DFT results

compound & space group & case & theory & result \\
\hline
Tl2Ti5O11 & P21/m & - & r2SCAN+U & shear modulus μ 18 GPa; modulus of elasticity 46 GPa \\
Os$_2$GaAl$_3$ & #38 & (010) surface & r2SCAN & vacuum work function 4.59 eV \\
Rb$_2$PdPt & #11 & - & a learned potential, on a structure that the potential relaxed and DFT didn't & volume of the MLFF-optimized structure without DFT optimization 32.65 Å³ per atom; ΔE$_f$ with both energy and relaxation from an ML potential instead of DFT 0.203 eV atom⁻¹; MLIP energy above competing phases (MLIP-relaxed structure, no DFT relaxation) 238 meV per atom \\
AuBi$_4$Te$_2$ & #160 & (0001) surface & r2SCAN+D4 & surface energy per unit area 0.28 J m-2 \\
Ta$_2$Co$_3$Si & #194 & (10$\bar{1}$1) surface & r2SCAN & surface energy per unit area 2.86 J m-2 \\
Th$_3$Tl$_5$ & #63 & - & r2SCAN+rVV10 & mass density 12.73 g/cm³; energy above the lowest-energy combination of other phases -12 meV per atom; cohesive energy (E$_{coh}$) 4.13 eV atom⁻¹; DOS(E$_F$) 0.52 per eV per atom \\
Cd$_4$ZnBe$_3$S$_8$ & #1 & (010) surface & r2SCAN+rVV10 & surface energy per unit area 0.59 J m-2 \\
Zn2BeWN4 & I-4 & - & r2SCAN & shear modulus μ 85 GPa; modulus of elasticity 219 GPa \\
BaTiTeO6 & P312 & - & r2SCAN & mass density 4.99 g/cm³; energy above the lowest-energy combination of other phases -47 meV per atom; cohesive energy (E$_{coh}$) 5.34 eV atom⁻¹ \\
Rb$_2$TiO$_3$ & #12 & - & DD-r2SCANH with spin-orbit coupling & calculated energy gap 7.16 eV \\
TaRh$_3$Al$_2$ & #123 & - & r2SCAN & volume per atom 14.0 Å³ per atom \\
TaGe2 & P6222 & (0001) surface & the study of adsorption in HSE06 (starting from r2SCAN's structures) & E$_{ads}$(H) from HSE06 -0.24 eV; E$_{ads}$(Cl) from HSE06 -1.62 eV; E$_{ads}$(H) − E$_{ads}$(Cl) (HSE06) 1.38 eV \\